crystal  case  functional  remark  result
the reaction CHCHCH* → C2H2* + CH* on Al/Co-terminated CoAl(110)  -  harmonic transition-state theory on RPBE//rev-vdW-DF2  -  log10 of the forward rate constant in s⁻¹ (200 °C) 10.3; log10 of the forward rate constant in s⁻¹ (300 °C) 10.8; log10 of the forward rate constant in s⁻¹ (400 °C) 11.2; log10 of the backward rate constant in s⁻¹ (300 °C, per site at unit coverages) 2.4
dried a-SiO2 with strained, exposed Si sites and 1.4 free OH/nm²  aniline adsorbed, lateral cell area: 1.45 nm²  transition-state theory on HSE06-D3(BJ)//r2SCAN+rVV10  not checked against measurements; one patch of a glass that a learned potential made; the slab has a lower form  Arrhenius activation energy of molecular desorption (250 °C) 1.71 eV; log10 of the rate constant of molecular desorption in s⁻¹ (150 °C) -1.9; log10 of the rate constant of molecular desorption in s⁻¹ (250 °C) 2.0; log10 of the rate constant of molecular desorption in s⁻¹ (350 °C) 4.6; log10 of the rate constant of molecular desorption in s⁻¹ (450 °C) 6.5
the gas-phase reaction TiF2(OH)2 → TiF(OH)2 + F  -  PBE0-D3(BJ)  -  bond dissociation enthalpy at 298 K 547.1 kJ/mol; reaction entropy at 298 K and 1 bar 135 J/(mol K)
single Ag_ad on clean Al2O3(0001) (α phase)  -  r2SCAN+rVV10  -  distance to the nearest O atom (at its lowest site) 2.48 Å; height above the clean surface's outermost atom (at its lowest site) 1.97 Å; Bader charge (at its lowest site) 0.03 e; magnitude of its Hirshfeld spin moment (at its lowest site) 0.61 μB
pair of neutral F and Au atoms in vacuum  collision: head-on, energy: CM frame, electronic state: lowest found  scalar-relativistic Hartree-Fock  not checked against measurements  distance of closest approach (at 1 eV) 1.619 Å; distance of closest approach (at 3 eV) 1.526 Å; distance of closest approach (at 10 eV) 1.366 Å; distance of closest approach (at 30 eV) 1.178 Å; distance of closest approach (at 100 eV) 0.942 Å; distance of closest approach (at 300 eV) 0.721 Å
the aqueous oxidation of the Si-Ge bond of SiH(GeH3)(OH)-GeH3 (a cluster model of SiGe) by peracetic acid  3 further explicit waters, etchant at 1 mol/L, multistep oxidation  PBE0-D3(BJ)/SMD//B3LYP-D4  this method missed its lab check; ωB97M-V's barriers for Ge and SiGe are far above those from measured etch rates  Gibbs energy barrier at 25 °C (largest rise from the reactants or any minimum reached first) 70.7 kJ/mol; log10 of the Eyring rate per bond in s⁻¹ (25 °C, 1 mol/L of etchant) 0.4
clean (110)-oriented RuAl surface  C atom (in C3H9OSi; bonded to 3 H and Si; one of 3 alike) of reacted SiMe3(OMe) (split into C3H9OSi (on Al and Ru) and CH3 (on Al and Ru)), areal coverage of 1.00 per square nanometer  PBEsol ΔSCF on r2SCAN+rVV10 geometries  not checked against measurements; other products may be lower; the hole is probably overscreened in this small cell  core-level C 1s binding-energy shift (relative to C bonded to 3 H and Si in gaseous SiMe3(OMe), after adding the adsorbate-free surface's work function) -0.85 eV
the gas-phase dissociative electron attachment e⁻ + MoCp(allyl)(CO)2 → MoCp(CO)2⁻ + allyl  -  PBE0-D3(BJ)//ωB97X-D3(BJ)  not checked against measurements  thermochemical threshold energy at 0 K 1.77 eV
ferroelectric lithium niobate  Na_{Nb}  DD-RSH-CAM  -  transition level above valence band (+1/0) 2.51 eV; transition level below conduction band (+1/0) 3.78 eV; transition level above valence band (0/-4) 2.76 eV; transition level below conduction band (0/-4) 3.53 eV
F diffusion along the Σ5 (310)[001] symmetric tilt grain boundary in bcc Mo  -  RPBE  the same calculation in r2SCAN missed its lab check  energy of the substitutional F above the most stable state of F there 0.70 eV; energy of the interstitial F above the most stable state of F there 0.00 eV
gas-phase dissociation CoCl2(NMe3) → CoCl(NMe3) + Cl  -  B2GP-PLYP-D3(BJ)//ωB97X-D3(BJ)  not checked against measurements; spin-contaminated  bond dissociation energy at 0 K 3.53 eV
NH3* → NH2* + H* step on the Si-terminated IrSi(011) slab (axes b < a < c)  -  r2SCAN+rVV10//rev-vdW-DF2  not checked against measurements  reaction energy (each species adsorbed separately) -0.11 eV
a-In–Ga–Zn–O with cation ratio In:Ga:Zn = 3:1:2  Zn atom (neighbours O at 1.93, 1.99, 2.09 and 2.11 Å; nearest metal In at 3.00 Å), defect-free quenched configuration #7  HSE06 ΔSCF on r2SCAN geometries  not checked against measurements; a learned potential made the glass  core-level Zn 2p binding-energy shift (relative to its element's mean in the defect-free film) 0.00 eV
atomic O adsorbed on hydroxylated monoclinic ZrO2(-111), with 2.3 terminal OH, 2.3 bridging OH and 2.3 H2O per nm²  surface concentration 0.75E14 cm-2  RPBE-D3//r2SCAN+rVV10  not checked against measurements  adsorption energy (negative if bound) -2.36 eV; adsorption energy (against half a free O2 molecule) 0.53 eV
freestanding (110)-oriented tetragonal Hf0.5Zr0.5O2 (P42/nmc) thin film with a thickness of 6 cation layers  hkl relative to a 3.6 Å × 3.6 Å × 5.2 Å cell, alternating Hf and Zr cation planes, each surface covered with 1 HF per 26 Å² cell  r2SCAN+rVV10  not checked against measurements; it may have no barrier to the lower form; only metastable  surface energy (mean of both faces, relative to the crystal and free HF at 0 K) 0.64 J/m²; energy relative to the bulk monoclinic (P21/c) phase and free HF at 0 K 269.9 meV per cation; energy change from the bare film (per HF taken up, negative if favorable) -2.539 eV; energy above the lowest structure found for this film 34 meV per cation
(100)-oriented TiO2/SiO2 superlattice in the rutile structure  1 and 1 cation planes in turn, stress-free, space group Cmmm  DD-PBE0 on r2SCAN+rVV10 geometries  not checked against measurements  calculated band gap 2.73 eV